First-principles data

| compound | symmetry | method | remark | result |
|---|---|---|---|---|
| Pt9CrV2 | P4/mmm, #123 | r2SCAN meta-GGA | metallic, and in good metals electrons carry most of the heat | bulk over shear modulus 2.27; longitudinal sound speed 4.71 km/s; transverse sound speed 2.48 km/s; mean sound speed 2.78 km/s; Debye temperature 337 K; minimum lattice thermal conductivity 0.89 W/(m K) |
| InHf3 | Pm-3m, #221 | r2SCAN meta-GGA | - | wavelength (dip in reflectance) 740 nm; reflectance (dip in reflectance) 59 % |